{"compound": "scandium thallium nitride Sc₃TlN", "space_group": "Pm-3m, #221", "system": "(310) surface plane", "method": "r2SCAN", "WF [eV]": 3.15}
{"compound": "vanadium nitride V₈N", "space_group": "P4₂/mnm, #136", "method": "r2SCAN", "E_form [eV per atom]": -0.39}
{"compound": "hafnium copper antimonide Hf₂CuSb₃", "space_group": "P-4m2, #115", "method": "r2SCAN", "E_form [eV per atom]": -0.40}
{"compound": "copper vanadium oxide CuV₂O₆", "space_group": "P-1, #2", "system": "start: r²SCAN", "method": "DFT (r²SCAN)", "r2SCAN mean-field band gap underlying one-shot GW [eV]": 1.44}